compound & space group & system & theory & result \\
\hline
Ag & #225 & antimony diffusion via vacancies, on Ag's site, paired with a vacancy of Ag & DFT-r2SCAN & Bader charge of Sb (at the transition state) 0.04 e; magnetic moment of Sb (at the transition state) 0 μB; relaxation volume (at the transition state) 4.8 Å³; shortest Sb-Ag distance (at the transition state) 2.89 Å \\
diamond-cubic Ge & Fd-3m & P on Ge's site next to Sb on Ge's site, at the measured lattice, charge 0, atom: Sb with 3 Ge at 2.62 to 2.63 Å, part of the defect & DFT-r2SCAN & Bader charge of Sb (ground state) 0.05 e \\
Nb2N & P-31m & Sb migration by the vacancy mechanism, on Nb's site, paired with a vacancy of Nb & DFT-r2SCAN & Bader charge of Sb (at the transition state) -0.09 e; magnetic moment of Sb (at the transition state) 0 μB; relaxation volume (at the transition state) 3.1 Å³; shortest Sb-N distance (at the transition state) 2.30 Å; shortest Sb-Nb distance (at the transition state) 2.84 Å \\